According to HSE, the Pt_Al defect in sapphire (aluminum(III) oxide) (total magnetic moment 0 μB for q = +1 and 1 μB for q = 0) (remark: such values missed their lab check) has a Franck–Condon shift dFC in charge state +1, from the geometry of charge state 0 of 1.60 eV, a dimensionless Huang–Rhys coupling constant S for the defect relaxing in charge state +1 from its charge 0 geometry of 22, an energy of the effective phonon mode at charge +1, 1D configuration coordinate for the +1/0 transition of 66 meV, a Franck–Condon shift dFC in charge state 0, from the geometry of charge state +1 of 1.67 eV, a dimensionless Huang–Rhys coupling constant S for the defect relaxing in charge state 0 from its charge +1 geometry of 25 and an energy of the effective phonon mode at charge 0, 1D configuration coordinate for the +1/0 transition of 60 meV. According to HSE, Ge_Si–F_i in Si (elemental silicon) (overall spin moment 1 μB when the defect charge is 0, 0 μB when it is -1, metastable arrangement when it is -1) (remark: one charge is never the lowest (negative U); it has rearranged away from the named sites; the pair isn't bound at some charges; one charge would lose its carrier to a band; such values missed their lab check) has a Franck–Condon shift dFC in charge state 0, from the geometry of charge state -1 of 0.18 eV, a dimensionless Huang–Rhys coupling constant S for the defect relaxing in charge state 0 from its charge -1 geometry of 12, an energy of the effective phonon mode at charge 0, 1D configuration coordinate for the 0/-1 transition of 15 meV, a Franck–Condon shift dFC in charge state -1, from the geometry of charge state 0 of 0.11 eV, a dimensionless Huang–Rhys coupling constant S for the defect relaxing in charge state -1 from its charge 0 geometry of 7.4 and an energy of the effective phonon mode at charge -1, 1D configuration coordinate for the 0/-1 transition of 15 meV. At the HISS level, the Mg_Si defect in 3C-carborundum [F-43m] (total magnetic moment 1 μB for q = -1 and 0 μB for q = -2) (remark: such values missed their lab check) shows a Franck–Condon shift dFC in charge state -1, from the geometry of charge state -2 of 0.48 eV, a dimensionless Huang–Rhys coupling constant S for the defect relaxing in charge state -1 from its charge -2 geometry of 6.7, an energy of the effective phonon mode at charge -1, 1D configuration coordinate for the -1/-2 transition of 66 meV, a Franck–Condon shift dFC in charge state -2, from the geometry of charge state -1 of 0.53 eV, a dimensionless Huang–Rhys coupling constant S for the defect relaxing in charge state -2 from its charge -1 geometry of 7.0 and an energy of the effective phonon mode at charge -2, 1D configuration coordinate for the -1/-2 transition of 72 meV. At the DD-r2SCAN level, Si_Hf–W_Hf in monoclinic hafnium(IV) oxide (total magnetic moment 0 μB for q = +2 and 1 μB for q = +1) (remark: such values missed their lab check) shows a Franck–Condon shift dFC in charge state +2, from the geometry of charge state +1 of 0.95 eV, a dimensionless Huang–Rhys coupling constant S for the defect relaxing in charge state +2 from its charge +1 geometry of 17, an energy of the effective phonon mode at charge +2, 1D configuration coordinate for the +2/+1 transition of 48 meV, a Franck–Condon shift dFC in charge state +1, from the geometry of charge state +2 of 0.97 eV, a dimensionless Huang–Rhys coupling constant S for the defect relaxing in charge state +1 from its charge +2 geometry of 18 and an energy of the effective phonon mode at charge +1, 1D configuration coordinate for the +2/+1 transition of 47 meV. At the HSE level, the Cl_N defect in AlN (aluminium nitride) (total magnetic moment 0 μB for q = 0 and 1 μB for q = -1) (remark: such values missed their lab check) shows a Franck–Condon shift dFC in charge state 0, from the geometry of charge state -1 of 0.78 eV, a dimensionless Huang–Rhys coupling constant S for the defect relaxing in charge state 0 from its charge -1 geometry of 14, an energy of the effective phonon mode at charge 0, 1D configuration coordinate for the 0/-1 transition of 46 meV, a Franck–Condon shift dFC in charge state -1, from the geometry of charge state 0 of 0.71 eV, a dimensionless Huang–Rhys coupling constant S for the defect relaxing in charge state -1 from its charge 0 geometry of 13 and an energy of the effective phonon mode at charge -1, 1D configuration coordinate for the 0/-1 transition of 47 meV. At the DD-r2SCAN level, the Ga_Zr defect in monoclinic zirconium(IV) oxide [P21/c] (total magnetic moment 1 μB for q = 0 and 0 μB for q = -1) (remark: the same atoms are lower as another defect; from an extrapolated curve; such values missed their lab check) shows a Franck–Condon shift dFC in charge state 0, from the geometry of charge state -1 of 1.32 eV and a dimensionless Huang–Rhys coupling constant S for the defect relaxing in charge state 0 from its charge -1 geometry of 37. According to HSE, Al_Si–C_Si in β-trisilicon tetranitride (total magnetic moment 0 μB for q = -1 and 1 μB for q = -2) (remark: the pair isn't bound at some charges; from an extrapolated curve; such values missed their lab check) has a Franck–Condon shift dFC in charge state -2, from the geometry of charge state -1 of 2.09 eV and a dimensionless Huang–Rhys coupling constant S for the defect relaxing in charge state -2 from its charge -1 geometry of 49. According to r²SCAN, C_O–Li_i in quartz (silicon(IV) oxide) [P3221] (overall spin moment 1 μB when the defect charge is +2, 2 μB when it is +1, metastable arrangement when it is +2) (remark: one charge is never the lowest (negative U); it has rearranged away from the named sites; the pair isn't bound at some charges; such values missed their lab check) has a Franck–Condon shift dFC in charge state +1, from the geometry of charge state +2 of 0.96 eV.